First-principles data

Within harmonic transition-state theory on RPBE//rev-vdW-DF2, the reaction Ir(chd)* + O* → Ir* + cyclo[CH(O)CHCH₂CH₂CHCH]* on Ir(100) (chd: 1,3-cyclohexadiene) (remark: the saddle is only one stage's, and another may be higher; DFT didn't follow the whole path) is found to have a log10 of the forward reaction rate per site in s⁻¹ at unit coverages and 200 °C of -15.0, a log10 of the forward reaction rate per site in s⁻¹ at unit coverages and 300 °C of -10.3, a log10 of the forward reaction rate per site in s⁻¹ at unit coverages and 400 °C of -7.0 and a common logarithm of the rate constant of the back reaction in s⁻¹ per site, at 300 °C and unit coverages of 0.7.
a shorted capacitor of polar (Pca21) Hf0.5Zr0.5O2 (001) between Ti-ended TiN(111) electrodes (8 cation planes thick, ordered alloy, rock-salt TiN strained to fit the film, abrupt single-domain model, polarization counted from cubic fluorite, with 1/2 O added and 1/2 H added for each outermost cation at its top interface, polarized toward the top interface) was studied in PBEsol on r²SCAN+rVV10 geometries (remark: not checked against measurements), where its normal component of the electric field within the film (negative if directed against the polarisation) equals 0.7 MV/cm.
A Ga atom (bonded to 4 O at 1.83 to 1.89 Å) (the highest in coupling of 3 such) in amorphous ternary oxide containing gallium and zinc in a mole ratio of 1 to 1 (defect-free, quenched sample 7) was studied in HSE06 on r²SCAN geometries (remark: such values missed their lab check; a learned potential made the glass), where its ⁷¹Ga NMR quadrupolar coupling parameter C_Q equals 32.4 MHz.
Within optB88-vdW//rev-vdW-DF2, the reaction Ni(CH2CHCH2)(Cp)* → Ni(Cp)* + CH2CHCH2* on Ni/Si-terminated NiSi(111) precovered with 2.6 N(CH3)2 per nm² (1.16 nm² cell) (remark: the same calculation in rev-vdW-DF2 missed its lab check on clean surfaces' barriers; the barrier may be too high, as the path starts above the reactants' lowest state; the layer rearranges into a higher form than its reference, and a lower one may exist; any barrier to entering the layer is left out) is found to have an apparent activation energy relative to the gas-phase reactant of -0.60 eV.
Within rev-vdW-DF2, the reaction Al(N(CH3)2)2(Me-amd)* → Al(N(CH3)2)2* + Me-amd* on Al/Cu-terminated θ-CuAl2(101) (Me-amd: N,N'-dimethylacetamidinate) (remark: this method puts whole depositions too far uphill) is found to have a ΔE of reaction with adsorbates at infinite separation of 0.12 eV.
an intermediate of the gas-phase ligand exchange Si(CH3)3(N(CH3)2) + SiCl(CH3)3 → SiCl(CH3)2(N(CH3)2) + Si(CH3)4 (singlet, whose only reacting bonds are the old Si-C and the new Si-C) was studied in ωB97X-D3(BJ), where its r_Si–C (bond formed during the reaction) equals 1.95 Å and its bond order (Mayer) of the Si–C bond formed on going from reactants to products equals 0.86.
Within HSE06-D3(BJ)//r²SCAN+rVV10, the reaction Al(CH3)3(g) + NH2* → NH(Al(CH3)2)* + CH4(g) (exchange with a surface group; the two bonds swap partners) at a surface Al atom on AlN (101̄0) surface, otherwise clean (a neighbouring N bears H, 1.23 nm² cell) (remark: not checked against measurements) is found to have an adsorption energy of the reactant before it reacts (negative values mean binding) of -2.55 eV, an energy of the separated products relative to the separated reactants of -2.71 eV, an E_rxn with the gaseous product still adsorbed, relative to the separated reactants of -3.07 eV and a desorption energy of the gas-phase product of 0.36 eV.
Within RPBE//r²SCAN+rVV10, the ligand transfer F* + SiCl2(CH3)2 → Cl* + SiFCl(CH3)2, which hands Cl to a top Ga atom (originally bonded to 5 F) on glassy GaF₃ (1.39 nm² cell) (remark: r2SCAN+rVV10 missed its lab check on barriers; a more strongly bound state lies off this path; one site of one small amorphous model) is found to have a largest cumulative energy rise from any state to a later one on the reaction and desorption pathway of 0.60 eV.